Computed values

Crystal & Symmetry & Functional & Energy above competing phases [meV/atom] \\
\hline
KClO4 & C2/c & DFT (r2SCAN) & 42 \\
(Br2)(Cl2)(ICl3) & P1 & rev-vdW-DF2 & 59 \\
MgAgSn & F-43m & DFT (PBE) & 3 \\
Ta3Ni2C3 & P4/nmm & DFT (r2SCAN) & -2 \\